DFT results

With TASK, we obtain for an isolated sheet of NiSn2F6 [P-3, #147] (2L) a highest spin magnetic moment among all atomic sites of 1.780 μ_B.
Calculations on the (100) surface of ScZn2Ga2 [I4/mmm] (5.9 Å film) with WC yield a vacuum work function of 4.35 eV.
With MACE-MPA-0 (machine-learned potential), we obtain for a (110) slab of linzhiite (iron disilicide) (t_film = 9.5 Å) a surface energy per unit area of 1.59 J m⁻².
With HSE12s, we obtain for AlAu2Sr2 [Fdd2, #43] a DOS within ~0.4 eV of E_F of 0.507 states/eV per atom.
Calculations on NbTiZrScC4 [Imma, #74] with r2SCAN+rVV10 yield an enthalpy of formation of -0.87 eV atom⁻¹.
With SevenNet-0 (machine-learned potential), we obtain for a neutral Ag vacancy defect (2-fold site) in Ag3SbF12 [P-1, #2] (pure-element reservoirs, 32-atom supercell) a formation energy of 3.34 eV.
Calculations on As4Sb4TeSe5 [P2/m] with rVV10 yield a mixing enthalpy with respect to R-3m As2Sb2Te3 and R-3m As2Sb2Se3 of 14.60 meV atom⁻¹.
Calculations on the Ba3SiI2 (010) surface [Fddd, #70] (t_film = 10.4 Å) with r2SCAN meta-GGA yield an EA of 2.04 eV.